Computed values

Calculations on MgFe2As2 (P-4m2, No. 115) with r2SCAN meta-GGA yield a net moment of 0.00 μB/atom. With r2SCAN meta-GGA, we obtain for HoTm (P-6m2, No. 187) (remark: 4f moments left out) a net moment of 0.59 μB/atom. With r2SCAN meta-GGA, we obtain for LaPtTe (Pnma, No. 62) a net moment of 0.00 μB/atom. Calculations on wurtzite AlAs (P63mc) with r²SCANh yield a net moment of 0.00 μB/atom. With r2SCAN meta-GGA, we obtain for W2B (I4/mcm) a net moment of 0.00 μB/atom. With r2SCAN meta-GGA, we obtain for K4HgGa12Sb4P6 (I-43m, No. 217) a net moment of 0.00 μB/atom. With optB86b-vdW, we obtain for AsTe2 (P-3m1, No. 164) a net moment of 0.00 μB/atom. Calculations on BeCoSbS2 (Pca21, No. 29) with r²SCAN+rVV10 yield a net moment of 0.00 μB/atom. With r2SCAN meta-GGA, we obtain for Y4As3Se (I4/mmm, No. 139) a net moment of 0.00 μB/atom. Calculations on VRu2Rh8Ir (Pmm2, No. 25) with r2SCAN meta-GGA yield a net moment of 0.00 μB/atom. Calculations on GeNbTe (P4/nmm, No. 129) with r²SCAN+rVV10 yield a net moment of 0.00 μB/atom. Calculations on LaBiTeO6 (P212121, No. 19) with r2SCAN meta-GGA yield a net moment of 0.00 μB/atom.